DFT results

SiCl4 adsorbed on the Si-terminated CoSi2(111) surface pre-covered by 5.4 Co nm⁻², 1.12 nm² surface supercell by rev-vdW-DF2 -> nearest surface Co distance from adsorbate Cl 2.36 Å, largest Cl-Si bond length inside the adsorbate 2.07 Å